DFT results

compound; space group; case; functional; remark; result
PbBi2Te3Se; Pm; -; r2SCAN+rVV10; -; "density ρ 7.703 g/cm3; average distance from each atom to its closest neighbor 3.056 Å; unit-cell edge length a 7.594 Å; unit-cell parameter b 4.386 Å; lattice parameter c 14.29 Å; conventional-cell β 100.2 degrees"
SbAgSe2; R-3m; -; r2SCAN+D3(BJ); -; volume 23.3 Å³ per atom
Hf3TiN4Se2; Cm, monoclinic; -; PET-OMat-S (machine-learned potential); -; "polycrystalline shear wave velocity 2.868 km s⁻¹; Debye temperature derived from elastic moduli 388.5 K"
As2SSe2; P-1, triclinic; neutral Li in an interstitial position, 50-atom cell, chemical potentials of the pure elements; PBEsol+D3(BJ); doubtful: it includes the strain energy of another functional's geometry; formation energy -1.92 eV
InSb3S2Te4; P1, triclinic; free-standing 2D crystal, 1-layer; vdW-DF; doubtful: it includes the strain energy of another functional's geometry; enthalpy of formation -0.16 eV per atom
SrAg2GaGe; I4mm, tetragonal; -; HSE06; doubtful: it includes the strain energy of another functional's geometry; enthalpy of formation -0.32 eV per atom
Co5Cu2Al7; P4/mmm; Ir substituting for Co (site 2 of 3), 20% Ir; r2SCAN; doubtful: the cells may be in different spin or electronic states, so their differences needn't come from the stated change; electronic density of states near the Fermi level (within about 0.4 eV) 0.292 states/eV per atom
La5SiTe4; I4/m, tetragonal; -; LDA; -; electronic density of states near the Fermi level (within about 0.4 eV) 0.500 states/eV per atom